Simulation summary

Compound	Case	Theory	Largest spin moment on one atom [μB]
tolbachite (copper(II) chloride)	sheet, 1L nanosheet	PBEsol+D3	0.487